DFT results

Calculations on a Cl atom (bonded to B) of intact adsorbed BCl3 on (101) surface of α-cristobalite SiO2 with a single-silanol density of 4.9 nm⁻² (areal coverage of 0.61 per square nanometer) with PBEsol ΔSCF on r2SCAN+rVV10 geometries (remark: not checked against measurements) yield a Cl 2p3/2 XPS chemical shift referenced to the Cl atom bonded to B in the free BCl3 molecule of -2.07 eV.